Simulation summary

| crystal | space group | system | method | remark | result |
|---|---|---|---|---|---|
| clean Ru(0001) | - | O atom (bonded to N) of intact adsorbed NO, surface concentration Γ = 0.99 nm⁻² | r2SCAN on r2SCAN+rVV10 geometries | - | Bader charge of O (ground state) -0.47 e; Bader charge of O (with the core hole, counting its charge) -0.44 e; adsorbate's gain of Bader electrons with the core hole (which overstates the charge transfer) 0.93 |
| clean (0001) face of Al₂O₃ in the alpha phase | - | O atom (bonded to C, and to Al of the surface) of intact adsorbed CF3COOH, surface concentration Γ = 0.73 nm⁻² | r2SCAN on r2SCAN+rVV10 geometries | at best metastable, as a reacted form is lower; a bond of the surface opens | Bader charge of O (ground state) -1.33 e; Bader charge of O (with the core hole, counting its charge) -0.74 e; adsorbate's gain of Bader electrons with the core hole (which overstates the charge transfer) 0.24 |
| Cu | Fm-3m | interstitial O at the intrinsic stacking fault on (111) | DFT-r2SCAN | - | Bader charge of O (on the lowest site in the fault) -1.16 e; distance from O to its nearest atom (on the lowest site in the fault) 1.969 Å; Bader charge of O (far from the fault) -1.17 e; distance from O to its nearest atom (far from the fault) 1.963 Å; relaxation volume (far from the fault) 11.6 Å³ |
| α-quartz GeO₂ | - | Si_{Ge} center, charge 0, atom: O with 1 Si at 1.63 Å and 1 Ge at 1.74 Å, 1.6 Å from the defect | DFT-r2SCAN | - | Bader charge of O (ground state) -1.45 e; change in the Bader charge of O (from the perfect crystal) -0.19 e |
| InGaZnO4 | P2/m | Ti on Ga's site, Ga and Zn ordered in rows, charge +1, atom: O with 1 Ti at 1.81 Å and 2 Zn at 2.00 Å, 1.8 Å from the defect | DFT-r2SCAN | - | Bader charge of O (ground state) -1.22 e; change in the Bader charge of O (from the perfect crystal) 0.08 e |
| added oxygen atom in amorphous Ta₅₀N₃₂O₁₈ | - | one supercell, highest-energy transition state of the easiest percolating path, with Ta atoms at 1.99, 2.02 and 2.08 Å | DFT-r2SCAN | a learned potential made the glass | Bader charge of O -1.32 e; rough partial volume of O 11.1 Å³; largest displacement of a host atom (one of Ta) 0.43 Å |
| hydroxylated monoclinic HfO2(-111), with 2.3 terminal OH and 2.3 bridging OH per nm² | - | surface O atom (bonded to 2 H and Hf; donating an H bond to Cl; 0.2 Å above the adsorbate-free surface's top heavy atom) beside reacted Si2Cl6 (split into Cl5Si2 (on Hf and O) and Cl (on Hf)), coverage 0.76 per nm² | r2SCAN on r2SCAN+rVV10 geometries | other products may be lower | Bader charge of O (ground state) -1.34 e; Bader charge of O (with the core hole, counting its charge) -0.88 e |
| low-cristobalite SiO₂ (101) facet terminated by single silanols at 4.9/nm² | - | surface O atom (bonded to Si, and to W of the adsorbate; 0.4 Å below the adsorbate-free surface's top heavy atom) beside the adsorbed product of the step O-H* + WCl5 → O-WCl4* + HCl, surface concentration Γ = 0.61 nm⁻² | r2SCAN on r2SCAN+rVV10 geometries | the product may have lower forms | Bader charge of O (ground state) -1.25 e; Bader charge of O (with the core hole, counting its charge) -0.78 e |
| HfZrO₄ | Pc | Vac_{O} center, +2 charge state, polar o-phase, Hf and Zr ordered on alternate (001) planes, O site with O–Hf = 2.04–2.14 Å (×2) and O–Zr = 2.17 Å (×1) | DFT-r2SCAN | - | Bader charge of O (one atom 3.4 Å from the defect's centre) -1.33 e; Bader charge of O (mean over 3 atoms 4.3 Å from the defect's centre) -1.32 e; Bader charge of Zr (one atom 4.3 Å from the defect's centre) 2.68 e |
| bare tetragonal SrTiO3(001), SrO-ended | - | surface O atom (bonded to Ti and 4 Sr; level with the surface's top heavy atom; one of 8 alike) | r2SCAN on r2SCAN+rVV10 geometries | the real surface's full reconstruction is left out | Bader charge of O (ground state) -1.38 e; Bader charge of O (with the core hole, counting its charge) -0.83 e |
| OH/H-terminated Si(100)-(2×1) (one of each per dimer, all OH on the same side of the dimer row) | - | O atom (in C2H4O2; bonded to C, and to Si of the surface) of reacted acetic acid (inserted into a surface Si-Si bond), surface concentration Γ = 0.85 nm⁻² | r2SCAN on r2SCAN+rVV10 geometries | other products may be lower | Bader charge of O (ground state) -1.41 e; Bader charge of O (with the core hole, counting its charge) -0.82 e; adsorbate's gain of Bader electrons with the core hole (which overstates the charge transfer) 0.30 |
| bare MgO(100) surface | - | surface O atom (bonded to 5 Mg, and to Ga of the adsorbate; 0.2 Å above the adsorbate-free surface's top heavy atom) beside intact adsorbed GaMe3, surface concentration Γ = 0.71 nm⁻² | r2SCAN on r2SCAN+rVV10 geometries | - | Bader charge of O (ground state) -1.60 e; Bader charge of O (with the core hole, counting its charge) -0.93 e |
| Ir(111), with a quarter layer of O in fcc hollows (2×2) | - | O atom (bonded to Ru, and to Ir of the surface; one of 3 alike) of intact adsorbed RuO4, coverage 0.98 per nm² | r2SCAN on r2SCAN+rVV10 geometries | a bond of the surface opens | Bader charge of O (ground state) -0.75 e; Bader charge of O (with the core hole, counting its charge) -0.58 e; adsorbate's gain of Bader electrons with the core hole (which overstates the charge transfer) 0.87; range of the initial-state O 1s shifts over the like atoms (highest less lowest) 0.10 eV |
| bare NiAl(110) surface | - | O atom (in C5O5W; bonded to C, and to Al of the surface) of reacted W(CO)6 (split into C5O5W (on Al and Ni) and CO (on Ni)), surface concentration Γ = 1.08 nm⁻² | r2SCAN on r2SCAN+rVV10 geometries | other products may be lower | Bader charge of O (ground state) -1.31 e; Bader charge of O (with the core hole, counting its charge) -0.84 e; adsorbate's gain of Bader electrons with the core hole (which overstates the charge transfer) 0.84 |